First-principles data

Compound & Space group & Theory & Energy of formation [eV/atom] \\
\hline
In2Nb4N3 & R-3m, No. 166 & r2SCAN & -0.8 \\
CuZn3S4 & I-42m, No. 121 & r2SCAN & -0.8 \\
MnMoN2 & Pbcm, No. 57 & r2SCAN & -0.6 \\
MgFeGe2 & Pbam, No. 55 & r2SCAN & 0.0 \\
CaPtSi & P2_13, No. 198 & r2SCAN & -1.1 \\
ZnTi6N4 & Cmcm & r2SCAN & -1.5 \\
BaSrHf2O6 & Fm-3m, No. 225 & r2SCAN & -3.6 \\
Bi5NiPd10Te7 & P3m1 & r2SCAN & -0.3 \\